Calculated properties

Compound	Symmetry	System	Method	Net moment [μB per atom]
Pt$_{2}$Nb$_{3}$V$_{3}$	No. 25	on the lattice of Ta3Nb3Pt2	r2SCAN+D3(BJ)-ATM	0.50